First-principles data

r2SCAN gives Sr$_2$RhAu$_3$Sn$_4$ [P-4m2] a width of the energy range where the principal components of Re ε differ in sign of 0.00 eV and a mean imaginary part of the interband dielectric function from 800 to 2500 nm of 31. r2SCAN predicts that Sc$_6$RuP$_2$ [P-62m] has a width of the energy range where the principal components of Re ε differ in sign of 0.00 eV and a mean imaginary part of the interband dielectric function from 800 to 2500 nm of 32. r2SCAN predicts that PdPb$_2$ [I4/mcm] has a width of the energy range where the principal components of Re ε differ in sign of 0.00 eV and a mean imaginary part of the interband dielectric function from 800 to 2500 nm of 51. r2SCAN gives PdAu$_3$In$_3$Sn$_3$ [P3m1] a width of the energy range where the principal components of Re ε differ in sign of 0.00 eV and a mean imaginary part of the interband dielectric function from 800 to 2500 nm of 49.